Calculated properties

ordered Mg₀.₂Hg₀.₈Se₀.₂Te₀.₈ (space group Imm2); DFT-r2SCAN; mass per unit volume 6.919 g/cm^3; mean nearest-neighbour distance 2.788 Å; a-axis length 4.605 Å; unit-cell parameter b 4.608 Å; cell length c 32.03 Å; mean distance d_avg of the 4 nearest atoms from the Mg site 2.791 Å
BaCaMo2O8 (space group I-4); DFT-r2SCAN; enthalpy of formation -2.77 eV atom⁻¹
Fe₃PdPtNi₇ (space group Pmmm); HSE12s (remark: doubtful: the cell isn't fully relaxed); calculated band gap E_g 0.00 eV
ordered BaIn₂.₅Al₁.₅ (space group P4̄m2), pressurized to 0.5 GPa; DFT-r2SCAN (remark: doubtful); DOS within ~0.2 eV of E_F 0.261 states/eV per atom